{"formula": "InZnLu6C2", "sg": "P4/mmm", "case": "+1.5% shear strain between [001] and [110]", "xc": "PBE+D4", "calculated band gap [eV]": 0.00}
{"formula": "zinc pyroarsenate", "sg": "C2/m", "xc": "HSE06@PBE", "calculated band gap [eV]": 3.68}
{"formula": "SnSiC2", "sg": "R3m", "xc": "GW (G₀W₀@PBE)", "calculated band gap [eV]": 1.58}
{"formula": "Ag6CdCl8", "sg": "Fm-3m", "xc": "GFN1-xTB (tight binding)", "calculated band gap [eV]": 2.09}
{"formula": "AlInAsSb", "sg": "Pmm2", "case": "-0.75% biaxial strain in the (100) plane", "xc": "PBE", "calculated band gap [eV]": 0.17}
{"formula": "cubic perovskite MoCaO3", "sg": "Pm-3m", "xc": "PW91", "calculated band gap [eV]": 0.00}
{"formula": "HgZn7Se6Te2", "sg": "Amm2", "xc": "HSE06@PBE", "calculated band gap [eV]": 1.62}
{"formula": "HfZrPb2O6", "sg": "Pmm2", "xc": "HSE06@PBE", "calculated band gap [eV]": 3.23}
{"formula": "GeSi2", "sg": "Imm2", "case": "-0.8% biaxial strain in the (001) plane", "xc": "GW (G₀W₀@PBE)", "calculated band gap [eV]": 0.89}
{"formula": "CuAuGe2", "sg": "P-3m1", "case": "+1% biaxial strain in the (10-10) plane", "xc": "vdW-DF-cx", "calculated band gap [eV]": 0.00}
{"formula": "AuGa8Sb", "sg": "C222", "xc": "PBEsol", "calculated band gap [eV]": 0.00}
{"formula": "CuAu-type silver indium disulfide", "xc": "PBE", "remark": "doubtful: it relaxed to a cell whose proportions differ from the given one's by over 8%", "calculated band gap [eV]": 0.19, "observed": "AgInS2 (tetragonal chalcopyrite, I-42d): band gap = 1.87 eV"}
{"formula": "Mo2VTaSe8", "case": "atomically thin sheet", "xc": "r2SCAN", "calculated band gap [eV]": 0.00}
{"formula": "SnHfSiO6", "sg": "P2", "case": "on the lattice of SnGeSiO6", "xc": "HSE06@PBE", "calculated band gap [eV]": 5.09}
{"formula": "InBSb2", "sg": "P3m1", "case": "+1.6% biaxial strain in the (11-20) plane", "xc": "revPBE+SOC", "calculated band gap [eV]": 0.00}
{"formula": "Ge2SbAsTe5", "sg": "P3m1", "case": "+1% biaxial strain in the (0001) plane, other dimensions held", "xc": "PBE", "calculated band gap [eV]": 0.20}
{"formula": "Al8As7Bi", "sg": "Pmm2", "xc": "HSE06@PBE", "calculated band gap [eV]": 1.19}
{"formula": "Ni3CoHf6Si6", "sg": "Cm", "case": "+0.75% biaxial strain in the (001) plane", "xc": "PBEsol", "calculated band gap [eV]": 0.00}
{"formula": "GaSnCu6", "sg": "Pmm2", "xc": "PBEsol", "calculated band gap [eV]": 0.00}
{"formula": "BiSbSe3", "case": "atomically thin sheet, +1% biaxial strain in its plane", "xc": "PBE", "calculated band gap [eV]": 0.56}
{"formula": "moissanite-6H (carborundum)", "case": "started as P63mc (form 1)", "xc": "PBE", "calculated band gap [eV]": 2.03, "observed": "band gap = 3.0 eV (6H, indirect)"}
{"formula": "TiTaS2Se2", "case": "atomically thin sheet", "xc": "PBEsol", "calculated band gap [eV]": 0.00}
{"formula": "GeSi3C4", "sg": "P3m1", "case": "-1% biaxial strain in the (0001) plane", "xc": "PBE", "calculated band gap [eV]": 1.99}
{"formula": "TiWSSe3", "sg": "P3m1", "case": "+3% biaxial strain in the (0001) plane, other dimensions held", "xc": "LDA", "calculated band gap [eV]": 0.00}
{"formula": "CoCu3Sb2", "sg": "P4mm", "xc": "r2SCAN", "remark": "doubtful", "calculated band gap [eV]": 0.00}
{"formula": "TiWCSi", "sg": "R3m", "xc": "WC", "calculated band gap [eV]": 0.00}
{"formula": "Ga2AlAs3", "sg": "Cm", "xc": "PBE+D3(BJ)", "calculated band gap [eV]": 0.69}
{"formula": "ZrNbO4", "sg": "P21/m", "xc": "PBE+U", "calculated band gap [eV]": 0.00}
{"formula": "ordered W0.5Mo0.5", "sg": "Cmmm", "case": "-2% biaxial strain in the (001) plane", "xc": "PBEsol", "calculated band gap [eV]": 0.00}
{"formula": "gamma-CuTi", "sg": "P4/nmm", "xc": "LAK", "calculated band gap [eV]": 0.00}
{"formula": "gallium monophosphide", "sg": "R-3m", "xc": "GW (G₀W₀@PBE)", "calculated band gap [eV]": 1.26, "observed": "GaP (phase not stated): band gap = 2.26 eV (indirect, p-type)"}
{"formula": "InBN2", "sg": "P-4m2", "xc": "PBE", "calculated band gap [eV]": 0.73}